Simulation summary

calcium monotelluride (P6_3/mmc, hexagonal) | r2SCAN | density: 4.26 g/cm³ | energy above competing phases: 20 meV/atom | cohesive energy: 4.08 eV/atom; vs expt.: CaTe (B1, Fm-3m): density 4.33 g/cm³; CaTe (Fm-3m): cohesive energy 662 kJ/mol (heats of formation)
TiSeF8 (P4_1, tetragonal) | r2SCAN+rVV10 | density: 2.85 g/cm³ | energy above competing phases: 35 meV/atom | cohesive energy: 4.18 eV/atom
CuGe3 (Cmmm, orthorhombic) | r2SCAN | density: 5.93 g/cm³ | energy above competing phases: 70 meV/atom | cohesive energy: 3.81 eV/atom | states at Fermi level: 0.08 per eV per atom
MgFeGa (P4/nmm) | r2SCAN | density: 5.19 g/cm³ | energy above competing phases: 85 meV/atom | cohesive energy: 3.13 eV/atom | states at Fermi level: 0.40 per eV per atom